{"compound": "Cu (110), bare", "system": "reaction BuSH → SBu* + H* (by S-H scission; BuSH = butanethiol), 1.08 nm² cell", "method": "r2SCAN+rVV10", "dTS(S–H) of the bond cleaved in the reaction [Å]": 1.77, "lower bound on the imaginary frequency of the transition state [cm^-1]": 946, "ZPE(TS) − ZPE(separated reactants) [eV]": -0.11}